{"compound": "HfS (hafnium monosulfide)", "space_group": "No. 129", "method": "r²SCAN", "ρ_calc [g/cc]": 9.97, "ΔE vs. competing phases [meV per atom]": 236, "E_coh [eV per atom]": 6.11, "total density of states (TDOS) at EF [per eV per atom]": 0.30}
{"compound": "Pb4Hf3TeO13", "space_group": "R3m", "method": "r²SCAN", "ρ_calc [g/cc]": 9.22, "ΔE vs. competing phases [meV per atom]": -11, "E_coh [eV per atom]": 5.68}
{"compound": "Heusler Au₂ZrIn", "method": "GGA-PBEsol", "ρ_calc [g/cc]": 13.14, "ΔE vs. competing phases [meV per atom]": 10, "total density of states (TDOS) at EF [per eV per atom]": 0.32}
{"compound": "RaAlF₅", "space_group": "No. 19", "method": "r²SCAN", "ρ_calc [g/cc]": 5.81, "ΔE vs. competing phases [meV per atom]": -5, "E_coh [eV per atom]": 5.37}
{"compound": "wolframite-type MgWO4", "space_group": "P2/c", "method": "r2SCAN+rVV10", "ρ_calc [g/cc]": 6.96, "ΔE vs. competing phases [meV per atom]": -110, "E_coh [eV per atom]": 6.30, "experimental value": "density = 6.89 g/cm³"}
{"compound": "MgZn7Hf8F48", "space_group": "R-3", "method": "PBE0", "ρ_calc [g/cc]": 4.50, "ΔE vs. competing phases [meV per atom]": 0}
{"compound": "ordered Mg₀.₄Cd₀.₂Zn₀.₄Te", "space_group": "No. 5", "method": "r2SCAN+rVV10", "ρ_calc [g/cc]": 4.92, "ΔE vs. competing phases [meV per atom]": 12, "E_coh [eV per atom]": 2.80}
{"compound": "Mn7SbO8(AsO4)", "space_group": "Imma", "method": "r2SCAN+U", "ρ_calc [g/cc]": 5.01, "ΔE vs. competing phases [meV per atom]": -14, "experimental value": "density = 4.949 g/cm³ (manganostibite)"}
{"compound": "Ba2AuBi", "space_group": "Fm-3m", "method": "r2SCAN+rVV10", "ρ_calc [g/cc]": 7.97, "ΔE vs. competing phases [meV per atom]": 24, "E_coh [eV per atom]": 3.73}
{"compound": "LiNi₄Ge₂", "space_group": "No. 136", "method": "r²SCAN", "ρ_calc [g/cc]": 7.13, "ΔE vs. competing phases [meV per atom]": 20, "E_coh [eV per atom]": 4.27, "total density of states (TDOS) at EF [per eV per atom]": 0.47}
{"compound": "ordered Mg₀.₅Cd₀.₅Se", "space_group": "No. 33", "method": "r2SCAN+rVV10", "ρ_calc [g/cc]": 4.51, "ΔE vs. competing phases [meV per atom]": 9, "E_coh [eV per atom]": 3.22}
{"compound": "In₂₄IrAs₇Se₂₄", "space_group": "No. 8", "method": "r2SCAN+rVV10", "ρ_calc [g/cc]": 5.47, "ΔE vs. competing phases [meV per atom]": 94, "E_coh [eV per atom]": 3.32}
{"compound": "Ta₂Cr₃Si", "space_group": "No. 194", "method": "r²SCAN", "ρ_calc [g/cc]": 11.14, "ΔE vs. competing phases [meV per atom]": 19, "E_coh [eV per atom]": 5.43, "total density of states (TDOS) at EF [per eV per atom]": 0.31}
{"compound": "La₃Os₂O₁₀", "space_group": "No. 12", "method": "r²SCAN", "ρ_calc [g/cc]": 8.04, "ΔE vs. competing phases [meV per atom]": -32, "E_coh [eV per atom]": 6.30}
{"compound": "Nb₃B₄", "space_group": "No. 71", "system": "no spin", "method": "r²SCAN", "ρ_calc [g/cc]": 7.30, "E_coh [eV per atom]": 7.11, "total density of states (TDOS) at EF [per eV per atom]": 0.278, "experimental value": "Nb3B4 (Immm): density = 7.3 g/cm³"}
{"compound": "Ca₄MnO₅", "space_group": "No. 166", "method": "r2SCAN+U", "ρ_calc [g/cc]": 3.72, "ΔE vs. competing phases [meV per atom]": 15}
{"compound": "BiSc3S6", "space_group": "C2/c", "method": "r2SCAN+rVV10", "ρ_calc [g/cc]": 3.88, "ΔE vs. competing phases [meV per atom]": 33, "E_coh [eV per atom]": 5.09}
{"compound": "CuSbSe", "space_group": "No. 12", "method": "r2SCAN+rVV10", "ρ_calc [g/cc]": 5.91, "ΔE vs. competing phases [meV per atom]": 122, "E_coh [eV per atom]": 3.25}
{"compound": "VRh₃", "space_group": "No. 221", "method": "r²SCAN", "ρ_calc [g/cc]": 11.11, "ΔE vs. competing phases [meV per atom]": 9, "E_coh [eV per atom]": 5.66, "total density of states (TDOS) at EF [per eV per atom]": 0.52}
{"compound": "Ta₁₃W₃", "space_group": "No. 38", "method": "r²SCAN", "ρ_calc [g/cc]": 17.13, "ΔE vs. competing phases [meV per atom]": 23, "E_coh [eV per atom]": 7.99, "total density of states (TDOS) at EF [per eV per atom]": 1.05}
{"compound": "AgCdInS₃", "space_group": "No. 8", "method": "r²SCAN", "ρ_calc [g/cc]": 4.79, "ΔE vs. competing phases [meV per atom]": 16, "E_coh [eV per atom]": 3.16}
{"compound": "Hf₂ZrNi₄Si₄", "space_group": "No. 71", "method": "GGA-PBEsol", "ρ_calc [g/cc]": 8.72, "ΔE vs. competing phases [meV per atom]": -14, "total density of states (TDOS) at EF [per eV per atom]": 0.18}
{"compound": "Ti₄AgGaC₂", "space_group": "No. 187", "method": "r²SCAN", "ρ_calc [g/cc]": 5.89, "ΔE vs. competing phases [meV per atom]": 50, "E_coh [eV per atom]": 5.65, "total density of states (TDOS) at EF [per eV per atom]": 0.47}
{"compound": "Hf3GaN", "space_group": "Cmcm", "method": "r²SCAN", "ρ_calc [g/cc]": 12.63, "ΔE vs. competing phases [meV per atom]": -48, "E_coh [eV per atom]": 6.53, "total density of states (TDOS) at EF [per eV per atom]": 0.47}
{"compound": "Co₁₃Pt₂", "space_group": "No. 2", "method": "r²SCAN", "ρ_calc [g/cc]": 10.93, "ΔE vs. competing phases [meV per atom]": 40, "E_coh [eV per atom]": 4.88, "total density of states (TDOS) at EF [per eV per atom]": 0.79}
{"compound": "CaCu₃Mn₃RuO₁₂", "space_group": "No. 148", "method": "r²SCAN", "ρ_calc [g/cc]": 6.01, "ΔE vs. competing phases [meV per atom]": 18, "E_coh [eV per atom]": 4.86, "total density of states (TDOS) at EF [per eV per atom]": 0.28}
{"compound": "Pd₄As₃Se₅", "space_group": "No. 146", "method": "r²SCAN", "ρ_calc [g/cc]": 7.40, "ΔE vs. competing phases [meV per atom]": 15, "E_coh [eV per atom]": 3.49, "total density of states (TDOS) at EF [per eV per atom]": 0.44}
{"compound": "Al₇Ti₈SbN₁₆", "space_group": "No. 2", "method": "r²SCAN", "ρ_calc [g/cc]": 5.17, "ΔE vs. competing phases [meV per atom]": 369, "E_coh [eV per atom]": 5.77, "total density of states (TDOS) at EF [per eV per atom]": 0.38}
{"compound": "HoCrO₄Br", "space_group": "No. 12", "method": "r2SCAN+rVV10", "ρ_calc [g/cc]": 5.33, "ΔE vs. competing phases [meV per atom]": 20}
{"compound": "Co₇Ir₃", "space_group": "No. 38", "method": "r²SCAN", "ρ_calc [g/cc]": 13.59, "ΔE vs. competing phases [meV per atom]": 53, "E_coh [eV per atom]": 5.39, "total density of states (TDOS) at EF [per eV per atom]": 0.92}
{"compound": "Ca12Fe8Zr8GeSi3O48", "space_group": "I-4", "method": "r2SCAN+U", "ρ_calc [g/cc]": 4.24, "ΔE vs. competing phases [meV per atom]": -1}
{"compound": "YAgSe₂", "space_group": "No. 19", "method": "r2SCAN+rVV10", "ρ_calc [g/cc]": 6.02, "ΔE vs. competing phases [meV per atom]": 13, "E_coh [eV per atom]": 4.65, "experimental value": "density = 5.79 g/cm³ (orthorhombic, AgErSe2 type, X-ray density)"}